compound, space group, system, functional, remark, result, expt.
a shorted capacitor of polar (Pca21) HfO2 (111) between Al(111) electrodes, -, "6 cation planes thick, fcc Al strained to fit the film, abrupt single-domain model, polarization counted from cubic fluorite", r²SCAN+rVV10, not checked against measurements, zero-field surface-normal polarization of the local structure at mid-thickness (cubic fluorite taken as P = 0) 33.7 μC cm⁻²; mid-film electric displacement 34.2 μC cm⁻²; out-of-plane lattice strain in the center of the film relative to bulk under the same in-plane strain 0.0 %; bulk value of the average out-of-plane cation–anion polar shift 0.17 Å, -
"bare Ru(0001) versus 4H-SiC(0001), with one H on each top Si atom", -, "initial uptake of bis(ethylcyclopentadienyl)ruthenium after the inhibitor aniline (100 Pa; a layer with a one-molecule gap in each cell wherever it stays), precursor at 10 Pa", transition-state theory on optB88-vdW//r²SCAN+rVV10 (no better than guessing on published processes), "r2SCAN+rVV10 missed its lab check on sticking probabilities; first steps on ideal surfaces, not a film's selectivity; this approach missed its lab check on selectivity; uptake on H-terminated SiC is rough; uptake on Ru(0001) may be too high", log10 of the uptake rate on Ru(0001) over that on H-terminated SiC (150 °C) 33.5; log10 of the uptake rate on Ru(0001) over that on H-terminated SiC (250 °C) 27.9; log10 of the uptake rate on Ru(0001) over that on H-terminated SiC (350 °C) 24.1, -
Al(OEt)3 adsorbed on α-cristobalite SiO2(101) with 4.9 single silanols per nm², -, "adsorbed without dissociation, 0.61/nm²", r²SCAN+rVV10, "this method missed its lab check; counts from the monomer, though the vapour can be largely dimers", adsorption energy (negative if bound) -2.16 eV, -
gas-phase protolysis Pt(CH3)2(cod) + HI → Pt(CH3)(cod)I + CH4, -, "cod: 1,5-cyclooctadiene", transition-state theory with Eckart tunneling on PW6B95-D3(BJ)//ωB97X-D3(BJ), the same calculation in ωB97M-V missed its lab check on rates, log₁₀[k∞(100 °C)/(cm³ molec⁻¹ s⁻¹)] -16.7; log₁₀[k∞(200 °C)/(cm³ molec⁻¹ s⁻¹)] -16.2; log₁₀[k∞(300 °C)/(cm³ molec⁻¹ s⁻¹)] -15.8; log₁₀[k∞(400 °C)/(cm³ molec⁻¹ s⁻¹)] -15.5, -
the gas-phase dissociation CH2CHO⁻ → HCO⁻ + CH2, -, parent molecule: vinoxy radical, ωB97M-V//ωB97X-D3(BJ), not checked against measurements, dissociation energy at 0 K 5.70 eV, -
scandium trialuminide, Pm-3m, "self-supporting film (orientation (111), thickness 1.18 nm), conduction along [1-21] at 300 K, 5 atomic planes thick", r2SCAN, not checked against measurements, "G_ball/W 5.17 G₀/nm; area-specific ballistic conductance G_bal/A 0.339 ×10¹⁵ S/m²; ballistic conductance per unit area relative to bulk 0.603; bulk-normalized conductivity (CRTA, same τ as bulk) 0.329", -
Si-N cleavage reaction in the SiN_x wet etch by aqueous HF (model cluster Si(OH)3-NHSiF3), -, "associative pathway, 3 additional explicit waters, etchant concentration 1 mol/L", ωB97M-V/SMD//B3LYP-D4, this method missed its lab check; the change with temperature is unreliable; ωB97M-V's Si-N barriers are far below those from measured etch rates, activation free energy at 80 °C (largest rise from the reactants or any earlier minimum) 68.1 kJ/mol; log10 of the reaction rate per bond in 1/s from the Eyring equation at 80 °C with 1 M etchant 2.8, -
pristine ruthenium (0001) substrate, -, "Cl atom (in ClMoO2; bonded to Mo) of the adsorbed product of the step MoO2Cl2 → MoO2Cl* + Cl*, 0.99 nm⁻² coverage", r²SCAN on r²SCAN+rVV10 geometries, the product may have lower forms, "Bader effective charge of chlorine in the ground state -0.53 e; final-state Bader charge of Cl, including the core-hole charge 0.04 e; gain in QTAIM electron population of the adsorbate due to the core hole (exaggerates the charge transfer) 0.73", -
"wurtzite AlN doped with Sc (33.3% of all cation sites), with the dopants filling adjacent c-planes in sequence", -, fully relaxed Al32Sc16N48 supercell, LDA, the same calculation in r2SCAN+rVV10 missed its lab check, electronic dielectric constant in the basal plane 5.48; high-frequency relative permittivity ε∞ along c 5.51, -
amorphous InGaZnO4, -, "Zn atom (bonded to 5 O; 3.62 Å from the defect) at interstitial H (charge +1; as a hydroxyl; nearest metals Ga at 2.4 Å, Ga at 2.5 Å, In at 2.5 Å, In at 2.6 Å and Zn at 3.3 Å)", HSE06 on r²SCAN geometries, such values missed their lab check; a learned potential made the glass, ⁶⁷Zn quadrupolar coupling constant C_Q -18.9 MHz, -
"dissociative electron ionisation of isolated Mo(CO)3(PH3) (products: Mo(CO)3, PH3⁺, 2 e⁻)", -, -, PBE0-D3(BJ)//ωB97X-D3(BJ), not checked against measurements, 0 K thermochemical threshold energy 11.06 eV, -
a-Al2O3 with 7.2 F atoms/nm², -, "etch step *AlF2 + HCl(g) → *AlF2-Cl + H (on 1 O) (HCl splitting its H-Cl bond), one Al at the site, starting with bonds of 1.65 and 1.72 Å to F and of 1.79 and 1.82 Å to O, simulation cell of 1.11 nm²", HSE06-D3(BJ)//r²SCAN+rVV10, "not checked against measurements; one patch of a glass that a learned potential made; one site of one small amorphous model; the surface is metastable, as it has a lower form", "reaction barrier measured from the adsorbed initial state 0.88 eV; relative TS energy (separated reactants = 0) 0.21 eV; Ea,rev 0.44 eV", -
one added water molecule (whole or as two hydroxyls) in amorphous Ga-Zn oxide (Ga:Zn = 2:1), -, "at a site beside a void where it rests at charge 0 as two hydroxyls, with O bonded to Ga at 1.87 Å, Zn at 2.12 Å, and O bonded to Ga at 1.92 Å, Zn at 2.05 Å, Zn at 2.16 Å, Fermi level at the conduction band minimum, against water vapour", HISS, "a learned potential made the glass; not checked against measurements, and a related check on crystals missed; without dispersion; one site in one model; includes a lasting rearrangement of the glass", "E_form, charge state 0 -1.06 eV", -
polar orthorhombic (Pca21) ZrO2 with Y on 6.25% of the cation sites and Ta on 6.25% of the cation sites, -, "(001) film at +2% biaxial strain, one quasi-random Zr28Y2Ta2O64 cell, single domain, axis 1 the long one and 3 along the polarization as counted from fluorite", LDA, not checked against measurements, second-order elastic constant C44 82 GPa; second-order elastic constant C55 77 GPa; second-order elastic constant C66 107 GPa, -
NiSi, Pnma, "(110) surface, outer planes as cut: Si/Ni2/Si/Si at depths of 0.0/0.5/1.0/1.4 Å, axes: 5.2 × 3.4 × 5.6 Å", r²SCAN+rVV10//rev-vdW-DF2, not checked against measurements, E_vac − EF 4.8 eV, NiSi (Pnma): work function = 4.84 eV (approximate value)
the aqueous cleavage of the Ge-Ge bond of GeH2(GeH3)-GeH3 (a cluster model of germanium) by NH3, -, "3 further explicit waters, etchant at 1 mol/L, direct path with no adduct", LC-ωPBE-D3(BJ)/SMD//B3LYP-D4, this method missed its lab check; the change with temperature is unreliable; ωB97M-V's barriers for Ge and SiGe are far above those from measured etch rates, log10 of the reaction rate per bond in 1/s from the Eyring equation at 80 °C with 1 M etchant -12.6, -